Calculated properties

| Formula | System | Functional | Remark | First moment of the lowest minority-spin Mn d conduction-band level above the VBM [eV] | Minimum energy of the lowest spin-minority Mn d level in the CB, measured from the valence band maximum [eV] | E_top − E_VBM of the lowest minority-spin Mn d resonance in the conduction band [eV] | Occupation of the lowest minority-spin Mn d level in the conduction band [%] | Mn-projected weight of the lowest spin-minority Mn d state in the conduction band [%] |
|---|---|---|---|---|---|---|---|---|
| 4H-SiC (space group P6₃mc) in which Mn replaces 6.25% of the Si atoms (3.0×10²¹ cm⁻³) | neutral impurity under periodic boundary conditions, cubic-like (k) site surrounded by 4 C, site-symmetry group 3m, cell held at the undoped r2SCAN lattice, without spin-orbit coupling | r²SCAN | not checked against measurements; another form is close in energy, and other methods may prefer it | 3.00 | 2.40 | 3.51 | 0.0 | 76 |